BCo47FeSi23 (P1, No. 1) | r²SCAN | largest atomic moment: 2.73 μB | magnetisation: 0.62 T | size of the spin polarisation at Fermi level: 33 % | lead of parallel spins over the best other order: 6 meV per magnetic atom
Gd4GaTe3 (P2/c) | r²SCAN (remark: the magnetic order is undecided) | largest atomic moment: 7.11 μB | magnetisation: 0.01 T | size of the spin polarisation at Fermi level: 9 % | lead of parallel spins over the best other order: -20 meV per magnetic atom
H8Mn3O12Pt (P-1, No. 2) | r2SCAN+rVV10 | largest atomic moment: 2.48 μB | magnetisation: 0.00 T | lead of parallel spins over the best other order: -3 meV per magnetic atom
cobalt ruthenium aluminum boride Co15RuAl15B (Cm, No. 8) | r²SCAN | largest atomic moment: 0.76 μB | magnetisation: 0.01 T | size of the spin polarisation at Fermi level: 10 %
barium manganese tungsten oxide Ba2MnWO8 (I-4, No. 82) | r²SCAN (remark: the magnetic order is undecided) | largest atomic moment: 0.76 μB | magnetisation: 0.06 T | lead of parallel spins over the best other order: 0.0 meV per magnetic atom
B2C4CrTi2V3 (Amm2, No. 38) | r²SCAN | largest atomic moment: 0.92 μB | magnetisation: 0.00 T | size of the spin polarisation at Fermi level: 0.00 % | lead of parallel spins over the best other order: -19 meV per magnetic atom
Pb12Ti11TcO35F (P1) | r²SCAN (remark: the magnetic order is undecided) | largest atomic moment: 2.19 μB | magnetisation: 0.06 T | lead of parallel spins over the best other order: 0.0 meV per magnetic atom
MnCuGe (P-62m) | r²SCAN | largest atomic moment: 3.95 μB | magnetisation: 1.04 T | size of the spin polarisation at Fermi level: 18 % | lead of parallel spins over the best other order: 12 meV per magnetic atom